Calculations on the gas-phase electron-impact dissociative ionization Si(O)H(OH) + e⁻ → O⁺ + SiH(OH) + 2e⁻ with B2GP-PLYP-D3(BJ)//ωB97X-D3(BJ) (remark: not checked against measurements) yield a thermochemical threshold energy at 0 K of 19.96 eV.

Calculations on the gas-phase dissociative ionization e⁻ + EtCOOH → CH2C(O)OH + CH3⁺ + 2 e⁻ (parent molecule: propionic acid) with CCSD(T)//ωB97X-D3(BJ) yield a thermochemical threshold energy at 0 K of 13.48 eV.

With ωB97M-V//ωB97X-D3(BJ), we obtain for the gas-phase ion-pair dissociation e⁻ + HfF2 → HfF⁺ + F⁻ + e⁻ (remark: not checked against measurements; the spin-orbit correction may lower a closed shell slightly too much; spin-contaminated) a thermochemical threshold energy at 0 K of 10.52 eV.

With B2GP-PLYP-D3(BJ)//ωB97X-D3(BJ), we obtain for the gas-phase ion-pair formation e⁻ + WO2Me → W(O)Me⁺ + O⁻ + e⁻ (remark: not checked against measurements) a thermochemical threshold energy at 0 K of 13.65 eV.

With CCSD(T)//ωB97X-D3(BJ), we obtain for the gas-phase dissociative ionization e⁻ + BMeI → BMe + I⁺ + 2 e⁻ (remark: not checked against measurements) a thermochemical threshold energy at 0 K of 12.56 eV.

With B2GP-PLYP-D3(BJ)//ωB97X-D3(BJ), we obtain for the gas-phase ion-pair dissociation e⁻ + TiOCl → TiO⁺ + Cl⁻ + e⁻ (remark: not checked against measurements) a thermochemical threshold energy at 0 K of 7.88 eV.

Calculations on the gas-phase dissociative ionization e⁻ + GaH2(NiPr2) → GaH2 + NiPr2⁺ (rearranged) + 2 e⁻ with PBE0-D3(BJ)//ωB97X-D3(BJ) (remark: not checked against measurements) yield a thermochemical threshold energy at 0 K of 8.39 eV.

Calculations on electron-attachment-induced CO loss from gas-phase Ni(C2H4)(CO)3 giving Ni(C2H4)(CO)2⁻ with r2SCAN-D4//ωB97X-D3(BJ) (remark: not checked against measurements; the double hybrid and the other functionals disagree) yield a thermochemical threshold energy at 0 K of 0.39 eV.

Calculations on the gas-phase dissociative electron attachment e⁻ + RuCp2 → RuCp + Cp⁻ with B2GP-PLYP-D3(BJ)//ωB97X-D3(BJ) (remark: not checked against measurements) yield a thermochemical threshold energy at 0 K of 4.46 eV.

Calculations on the gas-phase electron-impact dissociative ionization WF2Cl3 + e⁻ → Cl⁺ + WF2Cl2 + 2e⁻ with PBE0-D3(BJ)//ωB97X-D3(BJ) (remark: not checked against measurements) yield a thermochemical threshold energy at 0 K of 16.36 eV.

Calculations on the HfF2⁺ + Cl + 2e⁻ channel in electron ionization of gaseous HfF2Cl with r2SCAN-D4//ωB97X-D3(BJ) (remark: not checked against measurements) yield a thermochemical threshold energy at 0 K of 12.85 eV.

Calculations on electron-attachment-induced H2O loss from gas-phase ScCl3(OH2) giving ScCl3⁻ with CCSD(T)//ωB97X-D3(BJ) (remark: not checked against measurements) yield a thermochemical threshold energy at 0 K of -0.44 eV.

With CCSD(T)//ωB97X-D3(BJ), we obtain for the gas-phase dipolar dissociation e⁻ + NiCl2(NH3) → NiCl2⁻ + NH3⁺ + e⁻ (remark: not checked against measurements) a thermochemical threshold energy at 0 K of 8.32 eV.

With B2GP-PLYP-D3(BJ)//ωB97X-D3(BJ), we obtain for the gas-phase dissociative ionization e⁻ + InMe(OSiMe3) → InMe⁺ + OSiMe3 + 2 e⁻ (remark: not checked against measurements) a thermochemical threshold energy at 0 K of 10.07 eV.

With PBE0-D3(BJ)//ωB97X-D3(BJ), we obtain for the gas-phase dissociative electron attachment e⁻ + SiCpH2 → SiCpH⁻ (rearranged) + H (remark: not checked against measurements) a thermochemical threshold energy at 0 K of 1.60 eV.

Calculations on the gas-phase dissociative ionization e⁻ + RhOCl2 → RhCl2 + O⁺ + 2 e⁻ with PBE0-D3(BJ)//ωB97X-D3(BJ) (remark: not checked against measurements) yield a thermochemical threshold energy at 0 K of 17.20 eV.

With CCSD(T)//ωB97X-D3(BJ), we obtain for the gas-phase electron-impact dissociative ionization CoF3 + e⁻ → F⁺ + CoF2 + 2e⁻ (remark: not checked against measurements) a thermochemical threshold energy at 0 K of 20.44 eV.

With B2GP-PLYP-D3(BJ)//ωB97X-D3(BJ), we obtain for the gas-phase dissociative ionization e⁻ + Ti(tBu)Cl3 → Ti(tBu)Cl2 + Cl⁺ + 2 e⁻ (remark: not checked against measurements) a thermochemical threshold energy at 0 K of 17.38 eV.

With ωB97M-V//ωB97X-D3(BJ), we obtain for the gas-phase dissociative ionization e⁻ + SrCl → Sr + Cl⁺ + 2 e⁻ (remark: not checked against measurements) a thermochemical threshold energy at 0 K of 17.14 eV.

With B2GP-PLYP-D3(BJ)//ωB97X-D3(BJ), we obtain for the EI fragmentation W(C2H4)(CO)5 + e⁻ → [C2H4]⁺ + W(CO)5 + 2e⁻ (gas phase) (remark: not checked against measurements) a thermochemical threshold energy at 0 K of 11.77 eV.

Calculations on the gas-phase dissociative ionization e⁻ + dmp → (CH3)2NCH2CH2 + CH2⁺ + 2 e⁻ (parent molecule: 3-dimethylaminopropyl radical) with PBE0-D3(BJ)//ωB97X-D3(BJ) (remark: not checked against measurements) yield a thermochemical threshold energy at 0 K of 14.64 eV.

Calculations on the gas-phase ion-pair dissociation e⁻ + FeBr2(CO)4 → FeBr(CO)4⁺ + Br⁻ + e⁻ with PBE0-D3(BJ)//ωB97X-D3(BJ) (remark: not checked against measurements; a ground state's spin is unsure) yield a thermochemical threshold energy at 0 K of 6.93 eV.

Calculations on the gas-phase dissociative electron attachment e⁻ + Nb(NtBu)F2 → NbF2⁻ + NtBu with ωB97M-V//ωB97X-D3(BJ) (remark: not checked against measurements) yield a thermochemical threshold energy at 0 K of 3.97 eV.

Calculations on the gas-phase dissociative ionization e⁻ + HOCl → ClO⁺ + H + 2 e⁻ with CCSD(T)//ωB97X-D3(BJ) (remark: not checked against measurements) yield a thermochemical threshold energy at 0 K of 14.84 eV.

Calculations on the gas-phase dissociative electron attachment e⁻ + Ga(NHMe)3 → Ga(NHMe)2⁻ + NHMe with r2SCAN-D4//ωB97X-D3(BJ) (remark: not checked against measurements) yield a thermochemical threshold energy at 0 K of 1.71 eV.

Calculations on the gas-phase dissociative ionization e⁻ + SiH2(NHMe2) → SiH(NHMe2) + H⁺ + 2 e⁻ with B2GP-PLYP-D3(BJ)//ωB97X-D3(BJ) (remark: not checked against measurements) yield a thermochemical threshold energy at 0 K of 16.83 eV.

With r2SCAN-D4//ωB97X-D3(BJ), we obtain for the loss of O⁻ from As(O)H on gas-phase electron attachment to leave neutral AsH (remark: not checked against measurements) a thermochemical threshold energy at 0 K of 3.08 eV.

Calculations on the gas-phase dissociative ionization e⁻ + ZrCpBr3 → ZrBr3⁺ + Cp + 2 e⁻ with ωB97M-V//ωB97X-D3(BJ) (remark: not checked against measurements) yield a thermochemical threshold energy at 0 K of 12.00 eV.

With PBE0-D3(BJ)//ωB97X-D3(BJ), we obtain for the gas-phase dissociative ionization e⁻ + Si(O)HBr → Si(O)H⁺ (rearranged) + Br + 2 e⁻ (remark: not checked against measurements) a thermochemical threshold energy at 0 K of 10.10 eV.

With B2GP-PLYP-D3(BJ)//ωB97X-D3(BJ), we obtain for the loss of Cl⁻ from ZrCl3(OCH2CF3) on gas-phase electron attachment to leave neutral ZrCl2(OCH2CF3) (remark: not checked against measurements) a thermochemical threshold energy at 0 K of 1.50 eV.

With ωB97M-V//ωB97X-D3(BJ), we obtain for the gas-phase dissociative electron attachment e⁻ + MoCpF2 → MoF2 + Cp⁻ (remark: not checked against measurements; a ground state's spin is unsure) a thermochemical threshold energy at 0 K of 1.79 eV.

Calculations on the gas-phase ion-pair formation e⁻ + MoH2Cl2 → MoH2Cl⁺ (rearranged) + Cl⁻ + e⁻ with r2SCAN-D4//ωB97X-D3(BJ) (remark: not checked against measurements) yield a thermochemical threshold energy at 0 K of 8.74 eV.